compound; symmetry; case; functional; remark; result
CdVO3; Pnma; at 600 K; r2SCAN+U; -; "median speed of heat-carrying phonons along the highest-κ direction 1.9 km s⁻¹; median phonon lifetime (heat-carrying modes, κ_max direction) 1.6 ps"
monoclinic Pb3Zr2TiO9; Cm, No. 8; -; DFT (r2SCAN); -; "convex hull distance ΔE_hull 27 meV per atom; cohesive energy per atom 5.99 eV atom⁻¹; D_calc 7.86 g cm⁻³; ΔEf with SOC -2.587 eV atom⁻¹"
tetragonal CdIn2GeN4; I-42m, No. 121; -; r2SCAN + spin-orbit coupling; The undoped crystal's own electrons and holes change the coefficient by 10 μV/K or more up to 10¹⁹ per cm³ at 600 K and up to 10²⁰ at 900 K, and the second set's often at heavier doping and lower temperature too. Those values, of which some even have their sign reversed, hang on the gap, and on giving electrons and holes the same relaxation time. r2SCAN usually makes a gap too narrow. HSE06 gives these bands a gap of 1.16 eV; "intrinsic electrical conductivity in the a direction divided by the relaxation time at room temperature 0.00029 ×10¹⁸ per Ω m s; intrinsic electrical conductivity in the a direction divided by the relaxation time at 600 K 0.093 ×10¹⁸ per Ω m s; intrinsic electrical conductivity in the a direction divided by the relaxation time at 900 K 0.71 ×10¹⁸ per Ω m s; intrinsic σ/τ along c at room temperature 0.00037 ×10¹⁸ per Ω m s; intrinsic σ/τ along c at 600 K 0.11 ×10¹⁸ per Ω m s; intrinsic σ/τ along c at 900 K 0.83 ×10¹⁸ per Ω m s"
triclinic Lu4Zr3O12; P-1, No. 2; electrons in the conduction band; HSE06 + spin-orbit coupling; -; "Seebeck coefficient (1e+18 cm⁻³ doping, 300 K) -587 μV/K; Seebeck coefficient (1e+19 cm⁻³ doping, 300 K) -390 μV/K; Seebeck coefficient (1e+20 cm⁻³ doping, 300 K) -202 μV/K; Seebeck coefficient (1e+21 cm⁻³ doping, 300 K) -70 μV/K"